First-principles data

According to B3LYP-D4/C-PCM, the second intermediate in the aqueous cleavage of the Si-O bond of SiF3-OGa(OH)2(H2O) (a cluster model of a silicate of Ga) by water (helped by H3PO4) (3 further explicit waters, etchant at 1 mol/L, associative path; at this point: adduct) has a length of the Si–O bond to the leaving group of 1.704 angstrom. According to B3LYP-D4/C-PCM, the first transition state in the aqueous cleavage of the Si-O bond of Si(OSi(OH)3)F2-OSi(OH)3 (a cluster model of SiO2) by water (helped by H3PO4) (3 further explicit waters, etchant at 1 mol/L, associative path; at this point: Si-O forms) has a length of the Si–O bond to the leaving group of 1.616 angstrom, a magnitude of the unstable-mode frequency of 182 cm-1, a Si-O distance (forming bond) of 2.282 angstrom and a forming bond–leaving group bond angle of 80 degrees. According to ωB97X-D3(BJ), the transition state of the gas-phase ligand exchange SiH(OCH3)3 + BH3 → SiH2(OCH3)2 + BH2OCH3 (singlet path) has a r(Si–O) for the bond being broken of 2.24 angstrom, a MBO(Si–O) for the breaking bond of 0.30, a r(B–H) for the bond being broken of 1.40 angstrom, a MBO(B–H) for the breaking bond of 0.42, a Si-H distance (forming bond) of 1.58 angstrom and a Mayer bond order (MBO) of the Si–H bond being formed of 0.54. At the B3LYP-D4/C-PCM level, intermediate 1 in the scission of the Si-O bond of SiO₂ (cluster model Si(OH)₃-OSi(OSiH₃)₃) by the HF₂⁻ anion in an aqueous medium (3 further explicit waters, etchant at 1 mol/L, associative path; at this point: adduct) shows a length of the Si–O bond to the leaving group of 1.757 angstrom, a d(Si–F) of the new bond of 1.750 angstrom and an angle between the newly formed bond and the leaving-group bond of 180 degrees. According to B3LYP-D4/C-PCM, the fourth transition state in the aqueous cleavage of the Si-O bond of SiF3-OSn(OH)3 (a cluster model of a silicate of Sn) by HF2⁻ (3 further explicit waters, etchant at 1 mol/L, associative path; at this point: 2 H transfers) has a length of the Si–O bond to the leaving group of 1.861 angstrom and a magnitude of the unstable-mode frequency of 215 cm-1. According to B3LYP-D4/C-PCM, the second transition state in the aqueous cleavage of the Si-O bond of Si(OH)3-OAs(OH)2 (a cluster model of arsenic-doped oxide) by HF with HCl (3 further explicit waters, etchant at 1 mol/L, its parts already together, associative path; at this point: H transfer) has a length of the Si–O bond to the leaving group of 1.704 angstrom and a magnitude of the unstable-mode frequency of 460 cm-1. At the B3LYP-D4/C-PCM level, the first intermediate in the aqueous cleavage of the Si-O bond of SiF3-OSi(OH)3 (a cluster model of SiO2) by water (helped by F⁻) (3 further explicit waters, etchant at 1 mol/L, associative path; at this point: adduct) shows a length of the Si–O bond to the leaving group of 1.658 angstrom. At the B3LYP-D4/C-PCM level, the fourth TS on the aqueous pathway for F⁻-induced Si–O bond cleavage in the SiF₃–OSi(OH)₃ cluster representing SiO₂ (6 further explicit waters, etchant at 1 mol/L, associative path; at this point: H transfer) shows a length of the Si–O bond to the leaving group of 1.854 angstrom and a magnitude of the unstable-mode frequency of 547 cm-1. At the ωB97X-D3(BJ) level, the ligand-exchange pathway from SiH(OCH₃)₃ + SiH₄ to SiH₂(OCH₃)₂ + SiH₃OCH₃ in the gas phase shows a length of the reacting Si–O bond in the first reactant of 1.63 angstrom, a Mayer bond order (MBO) of the reactive Si–O bond in the first reactant of 1.19, a Hirshfeld charge of Si in the first reactant of 0.50 e, a Si–H bond length (reacting bond, second reactant) of 1.48 angstrom, a second-reactant Mayer bond order for the Si–H bond that undergoes reaction of 0.96 and a Hirshfeld atomic charge q(Si) in the second reactant of 0.29 e. According to B3LYP-D4/C-PCM, the second intermediate in the aqueous cleavage of the Si-O bond of Si(NH2)2(OH)-OSiH3 (a cluster model of silicon oxynitride) by HF with HCl (3 further explicit waters, etchant at 1 mol/L, its parts already together, associative path; at this point: adduct) has a length of the Si–O bond to the leaving group of 1.652 angstrom, a d(Si–F) of the new bond of 1.688 angstrom and an angle between the newly formed bond and the leaving-group bond of 94 degrees. At the B3LYP-D4/C-PCM level, the second activated complex formed as water breaks the Si–O bond of Si(OSiH₃)₂Cl-OSiH₃ (a cluster mimicking SiO₂) with the help of H₃PO₄ in an aqueous medium (3 further explicit waters, etchant at 1 mol/L, associative path; at this point: 2 H transfers) (remark: a structure keeps a stray imaginary mode) shows a length of the Si–O bond to the leaving group of 1.813 angstrom and a magnitude of the unstable-mode frequency of 814 cm-1. At the B3LYP-D4/C-PCM level, the third transition state in the aqueous cleavage of the Si-O bond of Si(OH)F2-OH by HF with HCl (3 further explicit waters, etchant at 1 mol/L, its parts already together, associative path; at this point: Si-O breaks) shows a length of the Si–O bond to the leaving group of 2.178 angstrom and a magnitude of the unstable-mode frequency of 140 cm-1.